Calculated properties

ωB97M-V/C-PCM//B3LYP-D4 predicts that the aqueous cleavage of the Si-O bond of Si(OH)2-O in the ring Si(OH)2O(SiH2O)4 (a cluster model of SiO2) by water (helped by H3PO4) (explicit solvation by 3 further H2O, 1 mol dm⁻³ etchant, by an associative mechanism) (remark: this method missed its lab check; in ωB97M-V/SMD it lies below a neighboring minimum, so is no barrier from that side) has a G_rel of the 2nd TS (H transfer, 25 °C, reference: reactants at infinite separation) of 91.8 kJ/mol. one-shot HSE06 on r2SCAN+rVV10 orbitals and geometries gives a free-standing (100) film of 8 cation layers cut from rock salt (Fm-3m) AlN (bare) (remark: this method missed its lab check; the k-mesh can miss a band edge) an IE from the bulk valence band edge (two-face mean) of 5.39 eV.